crystal	symmetry	system	theory	remark	result	lab value
Al5InSb6	#21	-	GGA-PBEsol	without LO-TO splitting	highest zone-center phonon 327 cm⁻¹	-
Sn4SrBaAs4	#10	-	r2SCAN+rVV10	-	density 5.856 g/cm³; mean distance to the nearest neighbour 2.870 Å; lattice constant a 7.367 Å; lattice constant b 4.259 Å; lattice constant c 9.358 Å; β of the conventional cell 105.1 °	-
NaHClF	#31	-	r²SCAN	-	density 2.044 g/cm³; mean distance to the nearest neighbour 1.558 Å; lattice constant a 3.924 Å; lattice constant b 4.963 Å; lattice constant c 6.545 Å	-
Sb8Te11S	#6	-	PET-OMat-S+D3(BJ) (machine-learned potential)	-	formation energy -0.11 eV per atom	-
MnSe2	#194	keeping the VSe2 lattice	SCAN	-	density of states within about 0.2 eV of the Fermi level 0.307 states/eV per atom; spin polarisation near the Fermi level 97.96 %; largest spin moment on one atom 3.465 μB	unstrained MnSe2 (pyrite, Pa-3): ordered moment 5 μB (for Mn)
Sb4S2TeSe3	#6	-	r2SCAN+D3(BJ)	-	density 5.537 g/cm³; mean distance to the nearest neighbour 2.695 Å; lattice constant a 7.102 Å; lattice constant b 4.020 Å; lattice constant c 9.897 Å; β of the conventional cell 103.6 °	-
SbRh3	#221	-	GGA-PBEsol	-	lowest optical phonon at the zone centre (negative if imaginary) 129.1 cm⁻¹	-
FeIr2Zr	#123	-	HSE	doubtful: the cell isn't fully relaxed	volume 15.5 Å³ per atom	-